{"formula": "B20 ReSi", "case": "(110) face", "xc": "r2SCAN", "surface energy [J m⁻²]": 2.46}
{"formula": "ThB4", "sg": "No. 127", "case": "(211) face", "xc": "r²SCAN+rVV10", "surface energy [J m⁻²]": 2.28}
{"formula": "Au2CdSn", "sg": "No. 6", "case": "(11-1) face", "xc": "r2SCAN", "surface energy [J m⁻²]": 0.58}
{"formula": "WNiP2", "sg": "P63/mmc", "case": "(10-12) surface, no spin", "xc": "r2SCAN", "surface energy [J m⁻²]": 1.76}
{"formula": "Ba2HfTiO6", "sg": "P4mm", "case": "(102) surface", "xc": "r²SCAN+rVV10", "surface energy [J m⁻²]": 1.53}
{"formula": "Sr16LuRh7Ta8O48", "sg": "I4/m", "case": "(100) surface", "xc": "r2SCAN", "surface energy [J m⁻²]": 1.52}
{"formula": "Ti3C2Sb", "sg": "No. 194", "case": "(0001) face", "xc": "r2SCAN", "surface energy [J m⁻²]": 0.91}
{"formula": "Zr3Mo8SiO32", "sg": "No. 5", "case": "(100) face", "xc": "r2SCAN", "surface energy [J m⁻²]": 0.46}
{"formula": "ZnAs2", "sg": "No. 98", "case": "(211) face", "xc": "r²SCAN+rVV10", "surface energy [J m⁻²]": 0.69}
{"formula": "WC-type RuB", "case": "(11-22) face", "xc": "r²SCAN+rVV10", "surface energy [J m⁻²]": 3.27}
{"formula": "Ta4FeCu", "sg": "No. 124", "case": "(100) face", "xc": "r2SCAN", "surface energy [J m⁻²]": 2.61}
{"formula": "Y3Ni6Ga2", "sg": "No. 229", "case": "(211) face, no spin", "xc": "r2SCAN", "surface energy [J m⁻²]": 1.71}
{"formula": "AgP15", "sg": "P-1", "case": "(1-10) surface", "xc": "r²SCAN+rVV10", "surface energy [J m⁻²]": 0.24}
{"formula": "nickeline (NiAs)", "case": "(10-11) face, no spin", "xc": "PBEsol", "remark": "perhaps lowered by a distortion", "surface energy [J m⁻²]": 0.96}
{"formula": "Sc3Ni2", "sg": "No. 148", "case": "(0001) face, no spin", "xc": "r2SCAN", "surface energy [J m⁻²]": 1.35}
{"formula": "Ge4Se9", "sg": "Pca21", "case": "(101) surface", "xc": "r²SCAN+rVV10", "surface energy [J m⁻²]": 0.38}
{"formula": "SnGe3", "sg": "P-4m2", "case": "(111) surface", "xc": "r2SCAN", "surface energy [J m⁻²]": 0.93}
{"formula": "TiTa3C4", "sg": "No. 65", "case": "(201) face", "xc": "r2SCAN", "surface energy [J m⁻²]": 1.78}
{"formula": "InSn3Bi", "sg": "P21/m", "case": "(102) surface", "xc": "r²SCAN+rVV10", "surface energy [J m⁻²]": 0.49}
{"formula": "AcGaO3", "sg": "No. 221", "case": "(100) face", "xc": "r2SCAN", "surface energy [J m⁻²]": 1.66}
{"formula": "Ca2TiO4", "sg": "I4/mmm", "case": "(001) surface", "xc": "r²SCAN+rVV10", "surface energy [J m⁻²]": 1.24}
{"formula": "Mg7MnTa16O48", "sg": "No. 69", "case": "(113) face", "xc": "r2SCAN", "surface energy [J m⁻²]": 1.54}
{"formula": "Cu7Au5", "sg": "P4/mmm", "case": "(100) surface", "xc": "r2SCAN", "surface energy [J m⁻²]": 1.35}
{"formula": "Ti3NiC", "sg": "No. 63", "case": "(010) face, no spin", "xc": "r2SCAN", "surface energy [J m⁻²]": 2.28}
{"formula": "Lu2NiIn2Sn4", "sg": "No. 65", "case": "(010) face, no spin", "xc": "PBEsol", "surface energy [J m⁻²]": 0.89}
{"formula": "ScZr2Co", "sg": "No. 62", "case": "(001) face, no spin", "xc": "r2SCAN", "surface energy [J m⁻²]": 1.77}
{"formula": "MgZn7In8Al8O32", "sg": "Fmm2", "case": "(001) surface", "xc": "r2SCAN", "surface energy [J m⁻²]": 1.36}
{"formula": "CuAlSnSe4", "sg": "No. 82", "case": "(001) face", "xc": "r²SCAN+rVV10", "surface energy [J m⁻²]": 0.65}
{"formula": "Ca2MoO5", "sg": "No. 5", "case": "(001) face", "xc": "r2SCAN", "surface energy [J m⁻²]": 0.63}
{"formula": "Hf6CoBi2", "sg": "No. 189", "case": "(21-30) face, no spin", "xc": "r2SCAN", "surface energy [J m⁻²]": 1.46}
{"formula": "SrMg15Te8S8", "sg": "No. 5", "case": "(201) face", "xc": "r2SCAN", "surface energy [J m⁻²]": 0.47}
{"formula": "HfAl", "sg": "Pnma", "case": "(100) surface", "xc": "r2SCAN", "surface energy [J m⁻²]": 2.01}